DFT results

formula  space group  case  functional  remark  migration barrier at a hydrostatic volume change of -1.5% [eV]  migration barrier at a hydrostatic volume change of +1.5% [eV]  migration barrier at -2% biaxial strain in the (001) plane [eV]  migration barrier at +2% biaxial strain in the (001) plane [eV]  migration barrier at -1% strain under uniaxial stress along [100] [eV]  migration barrier at +1% strain under uniaxial stress along [100] [eV]
monoclinic ZrO2  P21/c  Pt migration by the interstitial mechanism, path: the lowest for long-range travel along one line, charge +2  r²SCAN  a rival form or path lies close; not checked against measurements  3.819  3.624  3.670  3.592  3.608  3.840